compound, case, theory, remark, result
complex of one oxygen vacancy and one added nitrogen atom near the boundary between an amorphous Al2O3 film and bixbyite-phase In2O3(001), 0.1 Å into the a-Al2O3 from interface 1, HSE06, one site in one model, "total spin magnetisation in charge state +1 0.00 μ_B; length of the shortest bond formed by the N atom, with O, charge state +1 1.452 Å; atomic charge of N in the intrinsic atomic orbital basis, charge state +1 -0.59 e"
an O vacancy with added NH near the interface of amorphous HfO2 on amorphous InGaZn4O7, 0.6 Å into the amorphous InGaZn4O7 from interface 1, HSE06, one site in one model; the passivant doesn't stay bonded at the defect, "total spin magnetisation in charge state +3 1 μ_B; maximum Hirshfeld spin moment on a single atom (N), charge state +3 0.67 μ_B"
oxygen-vacancy–nitrogen complex near the interface of an amorphous Al2O3 film on amorphous InGaZn4O7, 0.2 Å into the a-Al2O3 from interface 1, HSE06, one site in one model, "total spin magnetisation in charge state +3 2 μ_B; length of the shortest bond formed by the N atom, with O, charge state +3 1.236 Å; atomic charge of N in the intrinsic atomic orbital basis, charge state +3 -0.12 e; maximum Hirshfeld spin moment on a single atom (N), charge state +3 1.05 μ_B"
O vacancy with added NH near the a-Al2O3/a-InGaZnO4 interface, 1.5 Å into the a-InGaZnO4 from interface 1, HSE06, one site in one model; the passivant doesn't stay bonded at the defect, "total spin magnetisation in charge state +4 2 μ_B; maximum Hirshfeld spin moment on a single atom (N), charge state +4 1.00 μ_B"
V_C near the interface of SiO2 on the polar faces of 4H-SiC, "in 4H-SiC, 6.4 Å from Si-face SiO2/4H-SiC(0001) interface 1, site coordinated by 4 Si", HSE06, one site in one model, "total spin magnetisation in charge state +1 1 μ_B; R_min(Si-Si) across the vacancy (charge +1) 3.04 Å; maximum Hirshfeld spin moment on a single atom (Si), charge state +1 0.18 μ_B"
V_N near the Si4O5N2/Si(001) interface, "0.1 Å deep in the a-Si4O5N2 layer measured from interface 2, bonded to 3 Si", HSE06, one site in one model; the defect moves or rebonds away from this site, "total spin magnetisation in charge state 0 1 μ_B; R_min(Si-Si) across the vacancy (charge 0) 2.89 Å; maximum Hirshfeld spin moment on a single atom (Si), charge state 0 0.17 μ_B"
an O vacancy with added 2 H near the interface of amorphous Al2O3 on amorphous SiO2, 2.1 Å into the amorphous Al2O3 from interface 1, HSE06, one site in one model, "total spin magnetisation in charge state +1 1 μ_B; maximum Hirshfeld spin moment on a single atom (Al), charge state +1 0.31 μ_B"
Si_db (back-bonded to two Si and one Ge) in the vicinity of the interface of a nitrided SiO2 film on Si0.75Ge0.25(110) pseudomorphic to Si, 1.0 angstroms inside the Si0.75Ge0.25 from interface 2, HSE06, one site in one model, "total spin magnetisation in charge state -1 0.00 μ_B; d_min of the Si atom (bond to Si, q = -1) 2.347 Å; atomic charge of Si in the intrinsic atomic orbital basis, charge state -1 -0.29 e"
single Br atom interacting with a free-standing graphene sheet with one C vacancy, at its landing spot on the sheet, RPBE-D3(0) on r2SCAN+rVV10 geometries, -, M_tot (spin) 0.98 μ_B
oxygen-vacancy–nitrogen complex near the interface of an amorphous HfO2 film on amorphous InGa3Zn2O8, 0.7 Å into the a-InGa3Zn2O8 from interface 1, HSE06, one site in one model, "total spin magnetisation in charge state +1 0.00 μ_B; length of the shortest bond formed by the N atom, with O, charge state +1 1.444 Å; atomic charge of N in the intrinsic atomic orbital basis, charge state +1 -0.77 e"
oxygen-vacancy–sulfur complex near the interface of an amorphous HfO2 film on amorphous InGaZnO4, 0.8 Å into the a-InGaZnO4 from interface 1, HSE06, one site in one model, "total spin magnetisation in charge state +2 0.00 μ_B; length of the shortest bond formed by the S atom, with O, charge state +2 1.639 Å; atomic charge of S in the intrinsic atomic orbital basis, charge state +2 0.07 e"
"H_i near the amorphous SiO2/amorphous InGaZnO4 interface, model 2", "5.0 Å inside a-SiO2 from interface 2, coordinated by 1 O (q = +1) or 1 Si (q = -1)", HSE06, one site in one model, "total spin magnetisation in charge state +1 0.00 μ_B; length of the shortest bond formed by the H atom, with O, charge state +1 0.979 Å; atomic charge of H in the intrinsic atomic orbital basis, charge state +1 0.43 e"
a Si vacancy near the interface of HfO2 on Si(001), "3.1 Å into the Si from interface 1, the upper (001) face of Si against HfO2, at a site bonded to 4 Si", HSE06, one site in one model, total spin magnetisation in charge state 0 0.00 μ_B; R_min(Si-Si) across the vacancy (charge 0) 2.68 Å
Bi adatom on freestanding monolayer 1T-HfSe2, -, HSE06, "such sites, shapes and spins missed their lab check", total magnetic moment (spin only) in charge state +2 1 μ_B; minimum Bi–Se distance for defect charge +2 2.68 Å; out-of-plane height of Bi above the monolayer's outer atomic plane in the +2 charge state 1.89 Å; Bader charge of the Bi atom in charge state +2 0.94 e; total magnetic moment (spin only) in charge state +1 2 μ_B; minimum Bi–Se distance for defect charge +1 2.67 Å
an extra Mg atom in silicon-rich hydrogenated amorphous silicon nitride (SiN:H) with 13% H, "charge +2, mean over cells' lowest sites", r2SCAN, the glass is a bond-switching model, total spin moment of the cell 0 μ_B
lone Ne atom on a substrate-free monolayer of hexagonal BN with one vacant B site, physically adsorbed, RPBE-D3(0) on r2SCAN+rVV10 geometries, -, M_tot (spin) 1 μ_B; size of the largest atomic moment that opposes the main one (in its PAW sphere) 0.42 μB; size of the largest atomic moment (in its PAW sphere) 0.53 μB